Crystal & Symmetry & System & Functional & Remark & Result \\
\hline
MgZnCd2F8 & Immm & - & GGA-PBEsol & - & MgCdF4–ZnCdF4 mixing energy (Cmmm endmembers as reference) 0.131 meV/atom \\
Hf3CN2 & Immm & (001) surface, 14.5 Å film & LDA & doubtful: it includes the strain energy of another functional's geometry & surface formation energy 3.13 J m⁻² \\
zinc-blende GaSb & F-43m & neutral Ga vacancy, 32-atom cell, Ga-rich & PW91 & doubtful: it includes the strain energy of another functional's geometry & E_f 2.12 eV \\
ScNbS2Se2 & C2/m & - & PBE+D3(BJ) & - & average interlayer distance d 6.041 Å \\